Calculated properties

| Formula | Space group | Case | Functional | Remark | Result |
|---|---|---|---|---|---|
| a-InGaO (In:Ga = 3:1) | - | O atom (neighbours Ga at 1.98 Å (which has 4 O), In at 2.18 Å (5 O), In at 2.27 Å (4 O), In at 2.53 Å (6 O); 2.58 Å from the defect) at an O vacancy holding one H (charge +1; as H on metal; the missing O was bonded to 1 In and 2 Ga; nearest metals Ga at 2.1 Å, In at 2.3 Å, Ga at 2.7 Å, Ga at 3.3 Å and In at 3.5 Å) | LAK on r2SCAN geometries | such values missed their lab check; a learned potential made the glass; the sign means little, as η is near 1 | quadrupole coupling C_Q of ¹⁷O -2.09 MHz; field-gradient asymmetry η 0.87 |
| initially bare CoSi2(111), ending in a Si-Co-Si trilayer, after adsorbing 8.2 F per nm² | - | removal of one surface atom as CoF3(g), 1.10 nm² cell | RPBE//r2SCAN+rVV10 | not checked against measurements; an upper bound | removal energy (at the easiest site found, with any ligands taken from the surface) 7.99 eV |
| Ge-O bond breaking by H2O2(aq), without O-O scission, in GeO2 modeled as a Ge(OH)3-OGeH3 cluster | - | 1 M etchant, 3 more waters treated explicitly, associative channel | ωB97M-V/SMD//B3LYP-D4 | this method missed its lab check | Gibbs energy of the product complex relative to the separated reactants (25 °C) 39.6 kJ/mol |
| SiO2 | P3_121 | α-quartz, under hydrostatic tension | DFT (r2SCAN) | the structure may change to another form before the highest stress | distance between the Si-O neighbours that the load stretches most (at 10% mean linear strain) 1.698 Å; distance between the Si-O neighbours that the load stretches most (at 12% mean linear strain) 1.725 Å; distance between the Si-O neighbours that the load stretches most (at 14% mean linear strain) 1.753 Å; distance between the Si-O neighbours that the load stretches most (at 16% mean linear strain) 1.781 Å; distance between the Si-O neighbours that the load stretches most (at 18% mean linear strain) 1.810 Å; distance between the Si-O neighbours that the load stretches most (at 18.5% mean linear strain) 1.828 Å |
| gas-phase dissociation chd → C6H7 (SMILES [CH]1C=CC=CC1) + H | - | parent molecule: 1,3-cyclohexadiene | B2GP-PLYP-D3(BJ)//ωB97X-D3(BJ) | not checked against measurements; spin-contaminated | bond dissociation energy at 0 K 3.17 eV |
| hydroxylated m-HfO2(-111) (2.3 terminal OH nm⁻², 2.3 bridging OH nm⁻²) | - | reaction O-Hf(OMe)3* + H2O → O-Hf(OH)(OMe)2* + MeOH (co-reactant's ligand exchange; following O-H* + Hf(OMe)4 → O-Hf(OMe)3* + MeOH; the grafted Hf is bonded to two O of the surface), 1.31 nm² surface cell | HSE06-D3(BJ)//r2SCAN+rVV10 | not checked against measurements | adsorption energy before reaction (negative if bound) -1.24 eV; reaction energy (from the separated reactants to the separated products) 0.15 eV; reaction energy (from the separated reactants to the adsorbed products, before desorption) -0.45 eV; desorption energy of the gaseous product 0.60 eV |
| one Ni atom on a substrate-free 1H-MoSe2 single layer with an isolated Se vacancy in the upper atomic plane of Se | - | - | rev-vdW-DF2 on r2SCAN+rVV10 geometries | the same calculation in r2SCAN+rVV10 missed its lab check | binding energy (at its deepest site, against the free atom, positive if bound) 4.47 eV; energy relative to the free atom (at the transition state for passing through) -1.83 eV; energy relative to an adatom on the pristine sheet (at its deepest site) -1.46 eV; energy relative to an adatom on the pristine sheet (at the transition state for passing through) 1.17 eV |
| 4H-SiC | P63mc | O on C's site next to O on C's site, 4H polytype, charge +2, C1 symmetry | PBEsol at r2SCAN's lattice | - | mean distance from O to 3 Si neighbours (for the defect's O with the shorter distance to its nearest Si) 1.813 Å; mean distance from O to 3 Si neighbours (for the defect's O with the longer distance to its nearest Si) 1.862 Å |
| HfO2/In-terminated InP(001) | - | Hf atom (bonded to 5 O at 1.96 to 2.11 Å; 2.0 Å into the amorphous HfO2 from the interface) in a stack | PBEsol ΔSCF on HSE06 geometries | atoms' shifts narrowly missed their lab check; one small model of the interface; the frozen core made Hf's shifts 21% too large in test molecules | core-level Hf 4f binding-energy shift (relative to the mean line inside the amorphous HfO2) -0.28 eV; initial-state part of the Hf 4f shift (relative to the mean line inside the amorphous HfO2) -0.23 eV; final-state (screening) part of the Hf 4f shift (relative to the mean line inside the amorphous HfO2) -0.05 eV |
| missing N atom near the interface of a Si2N2O film on Si(001) | - | 0.4 Å into the Si from interface 2, at a site bonded to 3 Si | DFT (r2SCAN) | one site in one model; the same calculation in HSE06 missed its lab check | effective correlation energy U (charge 0) -0.22 eV |
| gaseous BH2(OH2) | - | name: aquadihydridoboron | ωB97M-V//ωB97X-D3(BJ) | not checked against measurements; the neutral has a lower form | vertical ionization energy 6.58 eV; adiabatic ionization energy 5.52 eV; adiabatic electron affinity (the anion is in loosely held pieces) 3.56 eV |
| hcp Ru(0001) / 1 atomic plane of bcc Mo(110) / hcp Ru(0001) junction | - | bottom/middle/top, surface cell ratio 15:14:15, ε_max = 1.8%, in-plane rotation of close-packed rows between adjacent crystals 11° (lower interface), 11° (upper interface) | DFT (r2SCAN) | an idealized interface; a layer is distorted or partly rebuilt | net Bader charge per area of the lower Ru -3.4 e/nm²; net Bader charge per area of the Mo 6.7 e/nm²; net Bader charge per area of the upper Ru -3.4 e/nm² |
| amorphous indium gallium zinc oxide with an atomic ratio of In:Ga:Zn = 10:1:1 | - | O atom (neighbours Ga at 1.87 Å (which has 4 O), In at 2.11 Å (4 O), In at 2.15 Å (5 O); 2.5 Å from the defect) at an O vacancy (charge 0; the missing O was bonded to 3 In; nearest metals In at 1.8 Å, In at 2.3 Å, In at 2.3 Å, In at 3.1 Å and In at 3.6 Å) | LAK on r2SCAN geometries | such values missed their lab check; a learned potential made the glass; it may ionize in a larger cell | quadrupole coupling C_Q of ¹⁷O 3.34 MHz; field-gradient asymmetry η 0.52 |
| aqueous-phase germanium–oxygen bond cleavage by H3PO4 in germanium modeled as the GeH(GeH3)2–OH cluster | - | 1 M etchant, 3 more waters treated explicitly, associative channel | LC-ωPBE-D3(BJ)/SMD//B3LYP-D4 | this method missed its lab check; the change with temperature is unreliable; rough, as its top isn't a saddle | log10 of the Eyring rate per bond in s⁻¹ (80 °C, 1 mol/L of etchant) 4.8; log10 of the Eyring rate per bond in s⁻¹ (160 °C, 1 mol/L of etchant) 4.6 |
| Si(100)-(2×1) with H-Si-Si-H surface dimers (one H per dimer atom) | - | reaction Mo(cht)(CO)3 → Mo(cht)(CO)2* + CO (Mo(cht)(CO)3 = tricarbonyl(cycloheptatriene)molybdenum), at a gas pressure of 10 Pa, in a 1.18 nm² simulation cell | transition-state theory on rev-vdW-DF2//r2SCAN+rVV10 | this method missed its lab check on sticking probabilities; with estimated vibrations | log10 of the net rate per site in s⁻¹, ignoring competing reactions (150 °C) -13.6; log10 of the net rate per site in s⁻¹, ignoring competing reactions (250 °C) -11.2; log10 of the net rate per site in s⁻¹, ignoring competing reactions (350 °C) -9.5; log10 of the net rate per site in s⁻¹, ignoring competing reactions (450 °C) -8.3 |
| heavily niobium-doped ZnO (P63mc, 6.25% of the zinc replaced, 2.6×10²¹ dopant atoms/cm³) | - | periodic dopants in the neutral charge state, lattice vectors of the r2SCAN-relaxed undoped host, spin-orbit effects omitted | TASK on r2SCAN geometries | not checked against measurements; one dopant per cell can't show mixed charge states | number of free electrons per dopant 1 |
| O vacancy holding two H in amorphous In-Ga-Zn oxide (In:Ga:Zn = 2:1:1) | - | - | hybrid DFT (HSE06) | a learned potential made the glass; not checked against measurements | standard deviation over sites of the reaction energy per H of filling the vacancy from H2 gas (charge 0 when empty and 0 when filled, Fermi level at the conduction band minimum) 0.18 eV; standard deviation over sites of the reaction energy per H of filling the vacancy from H2 gas (charge +2 when empty and 0 when filled, Fermi level at the conduction band minimum) 0.28 eV |
| InGaZnO4 | P2/m | Al on Ga's site next to a vacancy of Ga, Ga and Zn ordered in rows, charge -3 | DFT (r2SCAN) | such values missed their lab check | initial-state O 1s binding-energy shift from the perfect crystal (one atom 1.1 Å from the defect's centre) -2.50 eV; initial-state O 1s binding-energy shift from the perfect crystal (one atom 2.5 Å from the defect's centre, the lower in value of 2 sorts there) -1.22 eV; initial-state O 1s binding-energy shift from the perfect crystal (one atom 2.5 Å from the defect's centre, the higher in value of 2 sorts there) -1.03 eV; initial-state O 1s binding-energy shift from the perfect crystal (one atom 2.7 Å from the defect's centre, the lower in value of 2 sorts there) -2.09 eV; initial-state O 1s binding-energy shift from the perfect crystal (one atom 2.7 Å from the defect's centre, the higher in value of 2 sorts there) -1.87 eV; initial-state O 1s binding-energy shift from the perfect crystal (one atom 2.8 Å from the defect's centre) -1.24 eV |
| Re on W's site beside an adatom of H in free-standing monolayer 2H-WSe2 | - | - | hybrid DFT (HSE06) | the same atoms are lower as another defect; such values missed their lab check | transition level above valence band (0/-1) 2.21 eV; transition level below conduction band (0/-1) -0.14 eV; transition level relative to the vacuum level (0/-1) -3.26 eV |
| gas-phase dissociation AlBr3(PMe3)⁻ → AlBr2(PMe3) + Br⁻ | - | - | ωB97M-V//ωB97X-D3(BJ) | not checked against measurements | dissociation energy at 0 K 1.47 eV |
| vacancy-compensated antipolar Pbca-HfO2 (3.12 cation% Al, 3.12 cation% Gd, 1.56% of O sites vacant) | - | zero stress, one Hf30AlGdO63 special quasirandom structure (SQS) | r2SCAN+rVV10 | - | mean Bader charge of Al 2.59 e; mean Bader charge of Hf 2.73 e; mean Bader charge of Gd 2.21 e; mean Bader charge of O -1.37 e |
| bare TiSi2(001) in the C54 phase | - | reaction aniline → NHPh* + H* (by N-H scission, with further changes of bonds), 1.57 nm² supercell | optB88-vdW//r2SCAN+rVV10 | not checked against measurements; other bonds change too; the slab has a lower form | reaction energy (from the separated reactants to the adsorbed products) -1.72 eV |
| β-Si3N4(0001) with 6.0 OH and 6.0 NH per nm² | - | reaction O-[C4H12NSi]* + HfCl4 → O-HfCl3* + [C4H12NSi]Cl at a full inhibitor layer of bis(dimethylamino)dimethylsilane (bound by SiMe2(NMe2)2 + H* → SiC4H12N* + C2H7N; 2.0 per nm²), 1.50 nm² cell | r2SCAN+rVV10 | not checked against measurements; the slab has a lower form | transition-state energy (relative to the separated reactants) 1.56 eV; activation barrier (from the adsorbed state) 2.39 eV; reaction energy (from the separated reactants to the adsorbed products) 0.05 eV; reaction energy (from the separated reactants to the separated products) 0.33 eV |
| bare W(110) surface | - | reaction Hf(NMe2)4 → C8H23HfN4* + H* (by C-H scission; Hf(NMe2)4 = tetrakis(dimethylamido)hafnium) at a full inhibitor layer of 1,2,4-triazole (bound by triazole → C2H3N3*; 2.7 per nm²), less one molecule per cell,, at a gas pressure of 10 Pa, in a 1.48 nm² simulation cell | transition-state theory on r2SCAN+rVV10 | not checked against measurements; with estimated vibrations | log10 of the net rate per site in s⁻¹, ignoring competing reactions (150 °C) 3.7; log10 of the net rate per site in s⁻¹, ignoring competing reactions (250 °C) 4.1; log10 of the net rate per site in s⁻¹, ignoring competing reactions (350 °C) 3.9 |
| ferroelectric orthorhombic phase of ZrO2 with 12.5% Ce on cation sites, the dopants filling neighbouring cation layers perpendicular to [010] one after another | - | homogeneous switching via polar/spacer layer exchange, stress-free Zr28Ce4O64 cell | DFT (r2SCAN) | not checked against measurements | switching barrier 21.3 meV per formula unit; energy of the reversed state relative to the start, with the dopants left in place 0.0 meV per formula unit; spontaneous polarization (half the charge switched along c) 44.2 μC/cm² |
| bixbyite In2O3 | Ia-3 | Mo on In's site, on the 24d site with 6 O neighbours at a mean 2.19 Å | G0W0@r2SCAN + r2SCAN relaxation energies | a lower state may be missing; less sure for a partly filled d or f shell; the host's gap may be too narrow; not converged with the cell's size; not checked against measurements | transition level above valence band (+3/+2) 1.71 eV |
| gas-phase reaction Ca(MeCp)2 → Ca(MeCp) + MeCp | - | - | a collision-limit estimate on PBE0-D3(BJ) | not checked against measurements | log10 of an upper bound on the high-pressure rate constant in s⁻¹ (200 °C) -20.6; log10 of an upper bound on the high-pressure rate constant in s⁻¹ (300 °C) -13.5; log10 of an upper bound on the high-pressure rate constant in s⁻¹ (400 °C) -8.5 |
| monoclinic Ga2O3 | - | Au-on-Ga substitution (AuGa), Wyckoff letter i, multiplicity 4, bonded to 6 O, mean bond length 2.00 Å | r2SCAN with HSE06 band edges | spin-orbit coupling matters here, and is left out; less sure for a partly filled d or f shell; the host's gap may be too narrow | transition level above valence band (-1/-2) 3.57 eV; transition level below conduction band (-1/-2) 0.63 eV |
| amorphous Al2O3 with 7.2 OH per 100 Å² of surface | - | reaction O-H* + HfCp(OMe)3 → O-Hf(OMe)3* + CpH (HfCp(OMe)3 = (cyclopentadienyl)trimethoxohafnium), 1.11 nm² supercell | r2SCAN+rVV10 | crowded by its periodic images; one patch of a glass that a learned potential made; other bonds change too; the slab has a lower form | Bader charge of the reacting H atom at the transition state 0.41 e; Bader charge of the reacting Hf atom at the transition state 2.68 e |
| (hexafluoroacetylacetonato)(vinyltrimethylsilane)copper adsorbed on bare Cu(111) | - | molecular adsorption, coverage 0.67 nm⁻² | rev-vdW-DF2 | partly dissociated, with a bond stretched by over 18% | shortest bond from adsorbate Cu to surface Cu 2.48 Å |
| wurtzite AlN alloyed with Li and Si at 4.17% and 8.33% of the cation sites, respectively | - | zero stress, one Al42Si4Li2N48 special quasirandom structure (SQS) | DFT (r2SCAN) | the same calculation in HSE06 missed its lab check | calculated band gap (counting any defect levels) 3.9 eV |
| bare Ru(0001) surface | - | reaction HfI4 → HfI3* + I* at a full inhibitor layer of trimethoxy(propyl)silane (bound by Si(nPr)(OMe)3 → SiC6H15O3* + ½ H2; 1.9 per nm²), less one molecule per cell,, at a gas pressure of 10 Pa, in a 1.57 nm² simulation cell | transition-state theory on rev-vdW-DF2//r2SCAN+rVV10 | not checked against measurements; an unconfirmed saddle; with estimated vibrations | Arrhenius activation energy of the reaction from the adsorbed state (250 °C) 0.20 eV; log10 of the rate constant of the reaction from the adsorbed state in s⁻¹ (250 °C) 11.2; log10 of the reverse rate constant in s⁻¹ (250 °C) 12.4; log10 of the forward rate per site in s⁻¹, ignoring the reverse reaction (250 °C) 3.9 |